DFT results

When the recoil ejection of OH from the surface of hydroxylated monoclinic HfO2(-111), with 2.3 terminal OH, 2.3 bridging OH and 2.3 H2O per nm² (kick along the outward normal to the group OH as a whole, which has 1 O-Hf bond to the surface and whose O lies 0.56 Å below the highest atom, 1.31 nm² cell at 0 K, one trajectory after a recoil of 8.088 eV) is calculated with r²SCAN molecular dynamics (remark: the fragment may still share charge with the slab where its flight was stopped), the vertical displacement of OH at 5.74 fs is 0.54 Å, the vertical displacement of OH at 11.95 fs is 1.07 Å, the vertical displacement of OH at 17.64 fs is 1.51 Å, the vertical displacement of OH at 25 fs is 2.04 Å, the vertical displacement of OH at 32.88 fs is 2.56 Å and the vertical displacement of OH at 41.33 fs is 3.07 Å.